{"formula": "NiAl", "sg": "No. 221", "case": "ruthenium atoms randomly occupying nickel lattice sites, 2.8 defects per 100 lattice sites, i.e. 6% of the Ni sublattice", "xc": "PBEsol", "typical Ru–Ru nearest-neighbor distance [Å]": 4.51, "typical distance d(Ru–Ni) to the closest Ni atom [Å]": 2.85, "typical distance d(Ru–Al) to the closest Al atom [Å]": 2.51, "typical Ni–Ni nearest-neighbor distance [Å]": 2.84, "typical distance d(Ni–Al) to the closest Al atom [Å]": 2.47, "typical Al–Al nearest-neighbor distance [Å]": 2.84}